single rhenium adatom on the clean tantalum-terminated (0001) surface of θ-TaN by transition-state theory on r2SCAN+rVV10 with rev-vdW-DF2's prefactor (remark: this method missed its lab check on barriers; the slab's magnetism may be an artefact) → rate per path of hopping in the easiest direction (25 °C) 4.7e+06 s⁻¹, rate per path of hopping in the easiest direction (100 °C) 6.3e+07 s⁻¹, rate per path of hopping in the easiest direction (250 °C) 1.2e+09 s⁻¹, rate per path of hopping in the easiest direction (400 °C) 6.4e+09 s⁻¹
isolated Ir adatom on Re(0001) by transition-state theory on PBEsol with r2SCAN+rVV10's prefactor (remark: the same calculation in r2SCAN+rVV10 missed its lab check on barriers) → rate per path of hopping in the easiest direction (25 °C) 1.7 s⁻¹, rate per path of hopping in the easiest direction (100 °C) 490 s⁻¹, rate per path of hopping in the easiest direction (250 °C) 310000 s⁻¹, rate per path of hopping in the easiest direction (400 °C) 1.1e+07 s⁻¹
single In atom adsorbed on the H-passivated Si(100)-2×1 surface with one H per dimer atom by transition-state theory on PBEsol with r2SCAN+rVV10's prefactor (remark: the same calculation in r2SCAN+rVV10 missed its lab check on barriers) → rate per path of hopping in the easiest direction (25 °C) 2.6e+07 s⁻¹, rate per path of hopping in the easiest direction (100 °C) 2e+08 s⁻¹, rate per path of hopping in the easiest direction (250 °C) 2.1e+09 s⁻¹, rate per path of hopping in the easiest direction (400 °C) 7.5e+09 s⁻¹
a single S adatom on monolayer h-BN by transition-state theory on rev-vdW-DF2 with r2SCAN+rVV10's prefactor (remark: the same calculation in r2SCAN+rVV10 missed its lab check on barriers; the search for paths was incomplete; assumes that the spin changes freely along the path) → rate per path of hopping in the easiest direction (25 °C) 99 s⁻¹, rate per path of hopping in the easiest direction (100 °C) 21000 s⁻¹, rate per path of hopping in the easiest direction (250 °C) 9.8e+06 s⁻¹, rate per path of hopping in the easiest direction (400 °C) 3e+08 s⁻¹
single Ag adatom on bare CoSi2(111), ending in a Si-Co-Si trilayer by transition-state theory on r2SCAN+rVV10 (remark: this method missed its lab check on barriers) → rate per path of hopping in the easiest direction (25 °C) 35000 s⁻¹, rate per path of hopping in the easiest direction (100 °C) 1.4e+06 s⁻¹, rate per path of hopping in the easiest direction (250 °C) 1e+08 s⁻¹, rate per path of hopping in the easiest direction (400 °C) 1e+09 s⁻¹
a single Zn adatom on Ru(10-10) by transition-state theory on PBEsol (remark: the same calculation in r2SCAN+rVV10 missed its lab check on barriers; the search for paths was incomplete) → rate per path of hopping in the easiest direction (25 °C) 6e+07 s⁻¹, rate per path of hopping in the easiest direction (100 °C) 5.7e+08 s⁻¹, rate per path of hopping in the easiest direction (250 °C) 7.3e+09 s⁻¹, rate per path of hopping in the easiest direction (400 °C) 3e+10 s⁻¹
isolated B adatom on Pd(111) by transition-state theory on r2SCAN+rVV10 with PBEsol's prefactor (remark: this method missed its lab check on barriers; the slab's magnetism may be an artefact) → rate per path of hopping in the easiest direction (25 °C) 2.8e+06 s⁻¹, rate per path of hopping in the easiest direction (100 °C) 6e+07 s⁻¹, rate per path of hopping in the easiest direction (250 °C) 2e+09 s⁻¹, rate per path of hopping in the easiest direction (400 °C) 1.4e+10 s⁻¹
single Ag adatom on the bare anatase TiO₂(101) surface by transition-state theory on PBEsol with r2SCAN+rVV10's prefactor (remark: the same calculation in r2SCAN+rVV10 missed its lab check on barriers) → rate per path of hopping in the easiest direction (25 °C) 150 s⁻¹, rate per path of hopping in the easiest direction (100 °C) 22000 s⁻¹, rate per path of hopping in the easiest direction (250 °C) 6.6e+06 s⁻¹, rate per path of hopping in the easiest direction (400 °C) 1.5e+08 s⁻¹
isolated Y adatom on Ta(110) by transition-state theory on r2SCAN+rVV10 (remark: this method missed its lab check on barriers; only a scale, as the barrier is under 3 kT) → rate per path of hopping in the easiest direction (100 °C) 9.9e+10 s⁻¹, rate per path of hopping in the easiest direction (250 °C) 2.1e+11 s⁻¹, rate per path of hopping in the easiest direction (400 °C) 3.3e+11 s⁻¹
Ni_1 on clean MgO(100) by transition-state theory on rev-vdW-DF2 with r2SCAN+rVV10's prefactor (remark: the same calculation in r2SCAN+rVV10 missed its lab check on barriers; assumes that the spin changes freely along the path) → rate per path of hopping in the easiest direction (25 °C) 0.055 s⁻¹, rate per path of hopping in the easiest direction (100 °C) 29 s⁻¹, rate per path of hopping in the easiest direction (250 °C) 36000 s⁻¹, rate per path of hopping in the easiest direction (400 °C) 1.9e+06 s⁻¹
Ge monomer on monolayer WS₂ by transition-state theory on rev-vdW-DF2 with r2SCAN+rVV10's prefactor (remark: the same calculation in r2SCAN+rVV10 missed its lab check on barriers) → rate per path of hopping in the easiest direction (25 °C) 1.6e+06 s⁻¹, rate per path of hopping in the easiest direction (100 °C) 2.3e+07 s⁻¹, rate per path of hopping in the easiest direction (250 °C) 4.6e+08 s⁻¹, rate per path of hopping in the easiest direction (400 °C) 2.4e+09 s⁻¹
isolated P adatom on Fe(100) by transition-state theory on r2SCAN+rVV10 with RPBE's prefactor (remark: this method missed its lab check on barriers) → rate per path of hopping in the easiest direction (25 °C) 4.8e-15 s⁻¹, rate per path of hopping in the easiest direction (100 °C) 1.3e-09 s⁻¹, rate per path of hopping in the easiest direction (250 °C) 0.0021 s⁻¹, rate per path of hopping in the easiest direction (400 °C) 5.9 s⁻¹
single Si adatom on bare W-terminated WC(0001) by transition-state theory on RPBE with r2SCAN+rVV10's prefactor (remark: the same calculation in r2SCAN+rVV10 missed its lab check on barriers) → rate per path of hopping in the easiest direction (25 °C) 930000 s⁻¹, rate per path of hopping in the easiest direction (100 °C) 2e+07 s⁻¹, rate per path of hopping in the easiest direction (250 °C) 6.7e+08 s⁻¹, rate per path of hopping in the easiest direction (400 °C) 4.7e+09 s⁻¹
H_1 on clean RuAl(110) by transition-state theory on RPBE with rev-vdW-DF2's prefactor (remark: the same calculation in r2SCAN+rVV10 missed its lab check on barriers) → rate per path of hopping in the easiest direction (25 °C) 3.7e+07 s⁻¹, rate per path of hopping in the easiest direction (100 °C) 5.3e+08 s⁻¹, rate per path of hopping in the easiest direction (250 °C) 1.1e+10 s⁻¹, rate per path of hopping in the easiest direction (400 °C) 6.4e+10 s⁻¹
individual Ni adatom on Mo(110) at +3% (tensile) in-plane biaxial strain by transition-state theory on PBEsol with r2SCAN+rVV10's prefactor (remark: not checked against measurements) → rate per path of hopping in the easiest direction (25 °C) 47000 s⁻¹, rate per path of hopping in the easiest direction (100 °C) 1.5e+06 s⁻¹, rate per path of hopping in the easiest direction (250 °C) 7.3e+07 s⁻¹, rate per path of hopping in the easiest direction (400 °C) 6.3e+08 s⁻¹
one Cu adatom on the Al(111) surface biaxially compressed by 1.5% by transition-state theory on PBEsol with r2SCAN+rVV10's prefactor (remark: not checked against measurements; only a scale, as the barrier is under 3 kT) → rate per path of hopping in the easiest direction (25 °C) 8.7e+11 s⁻¹, rate per path of hopping in the easiest direction (100 °C) 1.1e+12 s⁻¹, rate per path of hopping in the easiest direction (250 °C) 1.3e+12 s⁻¹, rate per path of hopping in the easiest direction (400 °C) 1.5e+12 s⁻¹